{"formula": "CaLa2Cu2O6", "sg": "I4/mmm, No. 139", "case": "(101) surface plane, 3.7 Å film", "xc": "HSEsol", "workfunction [eV]": 5.07}
{"formula": "L12 MnPd3", "sg": "Pm-3m, No. 221", "case": "(111) surface plane, 11.1 Å film", "xc": "DFT-r2SCAN", "workfunction [eV]": 4.72}
{"formula": "Ba2PtPd", "sg": "P21/m, No. 11", "case": "(100) surface plane, 11.4 Å film", "xc": "DFT-r2SCAN", "workfunction [eV]": 2.58}
{"formula": "TaV5C4", "sg": "C2/m, No. 12", "case": "(100) surface plane, 6.1 Å film", "xc": "DFT-HSE06", "workfunction [eV]": 4.32}
{"formula": "ScTi3In3", "sg": "P63/m, No. 176", "case": "(0001) surface plane, 11.7 Å film", "xc": "DFT-r2SCAN", "workfunction [eV]": 4.11}
{"formula": "Gd2CuO4", "sg": "I4/mmm, No. 139", "case": "(100) surface plane, 7.7 Å film", "xc": "HSEsol", "remark": "doubtful: this k-mesh is coarse for a metal", "workfunction [eV]": 4.46}
{"formula": "SrPt2In3", "sg": "Cmcm", "case": "(110) surface, 13.5 Å film", "xc": "DFT-r2SCAN", "workfunction [eV]": 2.62}
{"formula": "SrCoZnP", "sg": "P4/nmm, No. 129", "case": "(101) surface plane, 7.0 Å film", "xc": "DFT-r2SCAN", "workfunction [eV]": 3.02}
{"formula": "ScCoC2", "sg": "P4/nmm, No. 129", "case": "(100) surface plane, 5.0 Å film", "xc": "DFT (LDA)", "workfunction [eV]": 3.91}
{"formula": "FeIr2", "sg": "C2/m", "case": "(100) surface, 14.0 Å film", "xc": "DFT-PBEsol", "remark": "not the ground state", "workfunction [eV]": 5.20}
{"formula": "K2CuVSe4", "sg": "Fddd, No. 70", "case": "(100) surface plane, 6.9 Å film", "xc": "DFT-r2SCAN", "remark": "doubtful: the run may have ended in a false, metastable or unconverged electronic or spin state", "workfunction [eV]": 4.06}
{"formula": "RuIrO4", "sg": "I41md, No. 109", "case": "(100) surface plane, 9.5 Å film", "xc": "r²SCAN+rVV10", "workfunction [eV]": 5.79}
{"formula": "TiPt4", "case": "(001) film, about 14 Å thick (on the ordered crystal's own axes)", "xc": "HISS+SOC", "workfunction [eV]": 4.76}
{"formula": "ZrNb2CN2", "sg": "P-3m1, No. 164", "case": "(10-10) surface plane, 10.9 Å film", "xc": "optB88-vdW", "workfunction [eV]": 4.34}
{"formula": "MnIr4", "sg": "I4/m, No. 87", "case": "(001) surface plane, 3.8 Å film", "xc": "DFT-PBEsol", "remark": "not the ground state", "workfunction [eV]": 5.41}
{"formula": "Ta2RuPt", "sg": "I4/mmm, No. 139", "case": "(100) surface plane, 4.0 Å film", "xc": "MS0", "workfunction [eV]": 4.30}
{"formula": "Ni2AuInSb", "sg": "P3m1", "case": "(11-20) surface, 8.5 Å film", "xc": "DFT-HSE06", "workfunction [eV]": 4.59}
{"formula": "Sr2Pb", "sg": "Pnma, No. 62", "case": "(001) surface plane, 15.1 Å film", "xc": "DFT-PBEsol", "remark": "doubtful", "workfunction [eV]": 2.58}
{"formula": "GaAlAs2", "sg": "Imm2", "case": "(100) surface, 7.4 Å film", "xc": "DFT (LDA)", "workfunction [eV]": 5.38}
{"formula": "TaMn2Ge", "sg": "Fm-3m, No. 225", "case": "(110) surface plane, 8.3 Å film", "xc": "DFT-r2SCAN", "workfunction [eV]": 4.53}
{"formula": "Zr2VN2", "sg": "C2/m, No. 12", "case": "(110) surface plane, 4.1 Å film", "xc": "DFT-HSE06", "workfunction [eV]": 2.91}
{"formula": "Au2CuZn4", "sg": "R-3m, No. 166", "case": "(0001) surface plane, 20.4 Å film", "xc": "HSEsol", "remark": "doubtful", "workfunction [eV]": 4.23}
{"formula": "TiV6Mo5", "sg": "Cmmm", "case": "(010) surface, 12.9 Å film", "xc": "HSEsol", "workfunction [eV]": 4.88}
{"formula": "FeCo3Pd2", "sg": "P3m1, No. 156", "case": "(11-20) surface plane, 3.9 Å film", "xc": "DFT-PBEsol", "workfunction [eV]": 4.68}
{"formula": "LaTi2Ga4", "case": "slab cut parallel to the (100) plane, about 14 Å thick (on the ordered crystal's own axes), with Al for the outermost Ga", "xc": "HISS", "workfunction [eV]": 4.31}
{"formula": "L12 MgPt3", "case": "(111) surface plane, 9.0 Å film", "xc": "SCAN+rVV10", "workfunction [eV]": 5.03}
{"formula": "Ru3NiAl6", "sg": "Amm2", "case": "(010) surface, 4.3 Å film", "xc": "DFT-HSE06", "workfunction [eV]": 4.64}
{"formula": "PbZnO2", "sg": "P4mm, No. 99", "case": "2D form, 2 layers", "xc": "DFT (LDA)", "remark": "doubtful", "workfunction [eV]": 4.39}
{"formula": "MgTiZn2", "sg": "Fm-3m", "case": "(110) surface, 8.9 Å film", "xc": "HSE12", "workfunction [eV]": 4.30}
{"formula": "MgPd6Ag5", "sg": "Cmmm, No. 65", "case": "(010) surface plane, 18.0 Å film", "xc": "MS0", "workfunction [eV]": 4.72}
{"formula": "TaPt2", "sg": "Immm, No. 71", "case": "(001) surface plane, 12.7 Å film", "xc": "BLYP", "workfunction [eV]": 4.93}
{"formula": "Ba2Pt", "case": "(11-20) film, about 9 Å thick, with Pd for the outermost Pt", "xc": "sX-LDA", "remark": "doubtful", "workfunction [eV]": 2.52}